Computed values

crystal; symmetry; case; method; result
WS2; P63/mmc, No. 194; biaxially strained by -1% in the (0001) plane; PBE+D3(BJ); static dielectric constant κ 11.6
KScPb2O6; Amm2, No. 38; -; DFT (PBEsol); average volume per atom 15.3 Å³/atom